Calculated properties

glassy InGaZnO4, Ga atom (neighbours O at 1.79, 1.85, 1.86 and 1.89 Å; nearest metal Zn at 2.83 Å; 3.77 Å from the defect) at interstitial H (charge +1; as a hydroxyl; nearest metals Ga at 2.4 Å, Zn at 2.4 Å, Zn at 2.5 Å, Zn at 2.8 Å and Ga at 2.9 Å) by LAK on r2SCAN geometries (remark: such values missed their lab check; a learned potential made the glass) => quadrupole interaction constant C_Q of the ⁷¹Ga nucleus -16.5 MHz, electric field gradient asymmetry parameter 0.38